monoclinic CdZn₂Se₃ in Cc, conduction-band electrons / HSE06 + SOC / Seebeck coefficient (1e+18 cm⁻³ doping, 600 K) -322 uV/K / Seebeck coefficient (1e+19 cm⁻³ doping, 600 K) -145 uV/K / Seebeck coefficient (1e+20 cm⁻³ doping, 600 K) -43 uV/K
TlScMo2O8 in P-3m1, electrons / HSE06 + SOC / Seebeck coefficient (1e+18 cm⁻³ doping, 600 K) -718 uV/K / Seebeck coefficient (1e+19 cm⁻³ doping, 600 K) -519 uV/K / Seebeck coefficient (1e+20 cm⁻³ doping, 600 K) -322 uV/K / Seebeck coefficient (1e+21 cm⁻³ doping, 600 K) -131 uV/K
cubic NaCaIrH₆ in F4̄3m, hole-type charge carriers / r2SCAN + SOC (remark: The holes are so heavy that they may hop rather than move in bands, which the calculation assumes) / Seebeck coefficient (1e+18 cm⁻³ doping, 600 K) 860 uV/K / Seebeck coefficient (1e+19 cm⁻³ doping, 600 K) 662 uV/K / Seebeck coefficient (1e+20 cm⁻³ doping, 600 K) 463 uV/K / Seebeck coefficient (1e+21 cm⁻³ doping, 600 K) 262 uV/K
tetragonal Zn₃WN₄ in I4̄2m, hole-type charge carriers / HSE06 + SOC / Seebeck coefficient (1e+18 cm⁻³ doping, 600 K) 764 uV/K / Seebeck coefficient (1e+19 cm⁻³ doping, 600 K) 565 uV/K / Seebeck coefficient (1e+20 cm⁻³ doping, 600 K) 368 uV/K / Seebeck coefficient (1e+21 cm⁻³ doping, 600 K) 178 uV/K
anatase hafnia, conduction-band electrons / HSE06 + SOC / Seebeck coefficient (1e+18 cm⁻³ doping, 600 K) -543 uV/K / Seebeck coefficient (1e+19 cm⁻³ doping, 600 K) -347 uV/K / Seebeck coefficient (1e+20 cm⁻³ doping, 600 K) -163 uV/K / Seebeck coefficient (1e+21 cm⁻³ doping, 600 K) -45 uV/K
RbCd4As3 in R-3m, electrons / r2SCAN + SOC (remark: The undoped crystal's own electrons and holes change the coefficient by 10 μV/K or more up to 10¹⁹ per cm³ at 300 K, up to 10¹⁹ at 600 K and up to 10¹⁹ at 900 K, and the second set's often at heavier doping and lower temperature too. Those values hang on the gap, and on giving electrons and holes the same relaxation time. r2SCAN usually makes a gap too narrow) / Seebeck coefficient (1e+18 cm⁻³ doping, 600 K) -81 uV/K / Seebeck coefficient (1e+19 cm⁻³ doping, 600 K) -92 uV/K / Seebeck coefficient (1e+20 cm⁻³ doping, 600 K) -44 uV/K
rhombohedral Ba₂BiTaO₆, hole-type charge carriers / r2SCAN + SOC / Seebeck coefficient (1e+18 cm⁻³ doping, 600 K) 597 uV/K / Seebeck coefficient (1e+19 cm⁻³ doping, 600 K) 400 uV/K / Seebeck coefficient (1e+20 cm⁻³ doping, 600 K) 214 uV/K / Seebeck coefficient (1e+21 cm⁻³ doping, 600 K) 82 uV/K
cubic aluminum antimonide, conduction-band electrons / r2SCAN + SOC / Seebeck coefficient (1e+18 cm⁻³ doping, 600 K) -619 uV/K / Seebeck coefficient (1e+19 cm⁻³ doping, 600 K) -421 uV/K / Seebeck coefficient (1e+20 cm⁻³ doping, 600 K) -232 uV/K / Seebeck coefficient (1e+21 cm⁻³ doping, 600 K) -102 uV/K
rhombohedral ScInS₂ in R3̄m, conduction-band electrons / r2SCAN + SOC (remark: The undoped crystal's own electrons and holes change the coefficient by 10 μV/K or more up to 10¹⁸ per cm³ at 600 K and up to 10¹⁹ at 900 K, and the second set's often at heavier doping and lower temperature too. Those values, of which some even have their sign reversed, hang on the gap, and on giving electrons and holes the same relaxation time. r2SCAN usually makes a gap too narrow. HSE06 gives these bands a gap of 0.82 eV) / Seebeck coefficient (1e+18 cm⁻³ doping, 600 K) -570 uV/K / Seebeck coefficient (1e+19 cm⁻³ doping, 600 K) -473 uV/K / Seebeck coefficient (1e+20 cm⁻³ doping, 600 K) -280 uV/K / Seebeck coefficient (1e+21 cm⁻³ doping, 600 K) -116 uV/K
trigonal SrCl₂·6H₂O in P321, hole-type charge carriers / r2SCAN + SOC / Seebeck coefficient (1e+18 cm⁻³ doping, 600 K) 762 uV/K / Seebeck coefficient (1e+19 cm⁻³ doping, 600 K) 564 uV/K / Seebeck coefficient (1e+20 cm⁻³ doping, 600 K) 366 uV/K / Seebeck coefficient (1e+21 cm⁻³ doping, 600 K) 170 uV/K
RbLiMoO4 in Cc, holes / r2SCAN + SOC (remark: The holes are so heavy that they may hop rather than move in bands, which the calculation assumes) / Seebeck coefficient (1e+18 cm⁻³ doping, 600 K) 831 uV/K / Seebeck coefficient (1e+19 cm⁻³ doping, 600 K) 633 uV/K / Seebeck coefficient (1e+20 cm⁻³ doping, 600 K) 435 uV/K / Seebeck coefficient (1e+21 cm⁻³ doping, 600 K) 238 uV/K
orthorhombic SrGaAs in Pnma, hole-type charge carriers / HSE06 + SOC / Seebeck coefficient (1e+18 cm⁻³ doping, 600 K) 23 uV/K / Seebeck coefficient (1e+19 cm⁻³ doping, 600 K) 30 uV/K / Seebeck coefficient (1e+20 cm⁻³ doping, 600 K) 71 uV/K / Seebeck coefficient (1e+21 cm⁻³ doping, 600 K) 24 uV/K
monoclinic LaScGeO₅ in C2/c, conduction-band electrons / r2SCAN + SOC / Seebeck coefficient (1e+18 cm⁻³ doping, 600 K) -510 uV/K / Seebeck coefficient (1e+19 cm⁻³ doping, 600 K) -314 uV/K / Seebeck coefficient (1e+20 cm⁻³ doping, 600 K) -137 uV/K / Seebeck coefficient (1e+21 cm⁻³ doping, 600 K) -26 uV/K
hexagonal NaSrP in P6̄2m, hole-type charge carriers / HSE06 + SOC / Seebeck coefficient (1e+18 cm⁻³ doping, 600 K) 577 uV/K / Seebeck coefficient (1e+19 cm⁻³ doping, 600 K) 381 uV/K / Seebeck coefficient (1e+20 cm⁻³ doping, 600 K) 211 uV/K / Seebeck coefficient (1e+21 cm⁻³ doping, 600 K) 141 uV/K
tetragonal BaSe₂S in P4̄2₁m, conduction-band electrons / HSE06 + SOC / Seebeck coefficient (1e+18 cm⁻³ doping, 600 K) -557 uV/K / Seebeck coefficient (1e+19 cm⁻³ doping, 600 K) -360 uV/K / Seebeck coefficient (1e+20 cm⁻³ doping, 600 K) -177 uV/K / Seebeck coefficient (1e+21 cm⁻³ doping, 600 K) -75 uV/K
CsSH in I4/m, holes / HSE06 + SOC / Seebeck coefficient (1e+18 cm⁻³ doping, 600 K) 751 uV/K / Seebeck coefficient (1e+19 cm⁻³ doping, 600 K) 553 uV/K / Seebeck coefficient (1e+20 cm⁻³ doping, 600 K) 359 uV/K / Seebeck coefficient (1e+21 cm⁻³ doping, 600 K) 191 uV/K